Calculated properties

At the DFT-PBE level, strontium hafnium zirconium oxide (Sr2HfZrO6) (I4/m) (remark: doubtful: the cell and its end members may not have kept one structure) shows a mixing enthalpy with respect to I4/mcm SrZrO3 and I4/mcm SrHfO3 of 0.105 meV/atom.